DFT results

PBE run on platinum manganese silicide PtMnSi (space group F-43m, cubic) finished: density of states within about 0.2 eV of the Fermi level = 0.427 states/eV per atom, mean Fermi velocity = 5.040 10⁵ m/s, spin polarisation near the Fermi level = 38.92 %, shear modulus (Hill average) = 28.80 GPa, Young's modulus (Hill average) = 80.84 GPa, elastic constant C11 = 164.0 GPa
r²SCAN run on intermetallic CuNiAl (space group Pmmm, orthorhombic) finished: density of states within about 0.2 eV of the Fermi level = 0.397 states/eV per atom, mean Fermi velocity = 6.620 10⁵ m/s
PBE run on GaAlAsBi (space group R3m, rhombohedral), +1% biaxial strain in the (11-20) plane, other dimensions held finished: density of states within about 0.2 eV of the Fermi level = 0.102 states/eV per atom, energy relative to the unstrained cell = 1.792 meV/atom, mean in-plane stress, positive in tension = 1.046 GPa
PBEsol run on intermetallic CuZr (space group Cm, monoclinic), +2.4% uniaxial strain along [100], other dimensions held finished: density of states within about 0.2 eV of the Fermi level = 1.031 states/eV per atom, energy relative to the unstrained cell = 4.688 meV/atom, uniaxial stress, positive in tension = 3.533 GPa
optB88-vdW run on C11b moly disilicide finished: density of states within about 0.2 eV of the Fermi level = 0.083 states/eV per atom
PBEsol run on intermetallic Li₃Ag (space group Fm-3m, cubic), +0.8% biaxial strain in the (001) plane finished: density of states within about 0.2 eV of the Fermi level = 0.373 states/eV per atom, mean Fermi velocity = 7.498 10⁵ m/s, energy relative to the unstrained cell = 0.064 meV/atom, mean in-plane stress, positive in tension = 0.127 GPa
PBE run on tantalum(III) nitride (TaN) (space group P-62m, hexagonal), +0.8% uniaxial strain along [0001] finished: density of states within about 0.2 eV of the Fermi level = 0.095 states/eV per atom
PBEsol run on L12 Pt₃Sn (space group Pm-3m, cubic), at 8 GPa finished: density of states within about 0.2 eV of the Fermi level = 0.295 states/eV per atom, mean Fermi velocity = 3.109 10⁵ m/s